{"formula": "In1 La1 Zn3", "sg": "C2/m, No. 12", "case": "Zn-site Mg (MgZn) (4-fold site), site fraction 1/18", "xc": "PET-OMAD-S (machine-learned potential)", "substitution energy [eV]": 0.12}
{"formula": "Ga5 Ir1 Zr1", "sg": "P4/mmm, No. 123", "case": "Ga-site Li (LiGa) (12-fold site), site fraction 1/20", "xc": "r²SCAN+SOC", "density of states within about 0.4 eV of the Fermi level [states/eV per atom]": 0.329}
{"formula": "Ag1 Co1 Hf4", "sg": "P4/mmm, No. 123", "case": "Ag-site Cu (CuAg), site fraction 1/4", "xc": "r²SCAN+rVV10", "density of states within about 0.4 eV of the Fermi level [states/eV per atom]": 0.630, "spin polarisation near the Fermi level [%]": -3.22, "net spin moment of the cell [μB]": 4.166, "largest spin moment on one atom [μB]": 1.384}
{"formula": "Li1 Mn2 Se6 Zr1", "sg": "P-3m1, No. 164", "case": "neutral Li antisite on the Mn site (LiMn), 30-atom host supercell", "xc": "PBEsol+DMFT", "largest lasting moment of a d shell in the paramagnet [μB]": 3.380, "largest instantaneous moment of a d shell [μB]": 3.585}
{"formula": "Al4 Cu2 Ir2 Ru1", "sg": "C2, No. 5", "case": "Ru-site Mn (MnRu), site fraction 1/4", "xc": "r2SCAN", "density of states within about 0.4 eV of the Fermi level [states/eV per atom]": 0.555, "spin polarisation near the Fermi level [%]": 3.63, "net spin moment of the cell [μB]": 4.025, "largest spin moment on one atom [μB]": 2.778}
{"formula": "Cd5S4Se", "sg": "I-4", "xc": "HSE06", "calculated smallest direct gap [eV]": 1.950}
{"formula": "Sc2 Si1 Zn3", "sg": "Fmmm, No. 69", "case": "neutral Zn vacancy defect (VZn) (site 1 of 2), 36-atom host supercell, chemical potentials taken from the elemental phases", "xc": "r2SCAN", "formation energy [eV]": 1.38}
{"formula": "Ge1 Mg4 O8 Sn1", "sg": "F-43m, No. 216", "xc": "r²SCAN+D3(BJ)", "hole mass (harmonic mean over directions) [m_e]": 0.910}
{"formula": "orthorhombic Pt3Si", "case": "(001)-oriented surface, slab thickness = 13.8 Å", "xc": "WC", "remark": "doubtful: it includes the strain energy of another functional's geometry", "surface energy [J/m2]": 2.12}
{"formula": "CrRu3", "sg": "P-6m2", "case": "(11-20) surface, 5.3 Å film", "xc": "PBEsol", "density of states within about 0.2 eV of the Fermi level [states/eV per atom]": 1.173}
{"formula": "H3 Na1 O2", "sg": "Pbca, No. 61", "case": "neutral H vacancy defect (VH) (site 3 of 3), 48-atom host supercell", "xc": "LC-ωPBE", "remark": "doubtful", "calculated widest gap near the Fermi level [eV]": 8.104}
{"formula": "Al2 Mo1 Nb1", "sg": "P4mm, No. 99", "xc": "r2SCAN", "volume [Å³/atom]": 16.2}